Simulation summary

A Pb dopant on a Ga site (Pb_Ga) in Zn3GaO4 in No. 121 (1 out of 4) was studied in DFT (PBEsol), where its substitutional energy equals 1.5 eV.
A Pb dopant on a Sn site (Pb_Sn) (8-fold site) in YMn6Ga2Sn4 in No. 191 (1 out of 12) was studied in r2SCAN meta-GGA (remark: doubtful: it includes the strain energy of another functional's geometry), where its substitutional energy equals 0.6 eV.
An Al dopant on a Ge site (Al_Ge) (site 3 of 3) in SnGe3SeTe3 in No. 8 (1 out of 18) was studied in r2SCAN meta-GGA, where its substitutional energy equals -0.2 eV.
Within DFT (PBEsol), a Ge dopant on an In site (Ge_In) (site 1 of 4) in In2Ga2P3As in No. 6 (1 out of 8) is found to have a substitutional energy of 1.0 eV.
Within HSE06 hybrid DFT, a Pb dopant on a Sn site (Pb_Sn) in BaAu2Sn in No. 194 (1 out of 8) is found to have a substitutional energy of 0.4 eV.
Within DFT (PBEsol), a Bi dopant on a Te site (Bi_Te) in K2TeBr4I2 in No. 87 (1 out of 4) is found to have a substitutional energy of -0.4 eV.
Zn substituting for Ni (next to 3 Ga, 1 La, 3 Ni and 3 Y) in LaYNi4Ga2 in P-6m2 (1 in 16) was studied in r2SCAN meta-GGA, where its substitutional energy equals 0.2 eV.
Within DFT (PBEsol), a Mo dopant on a Ta site (Mo_Ta) in ditantalum silicide in No. 140 (1 out of 16) is found to have a substitutional energy of 0.4 eV.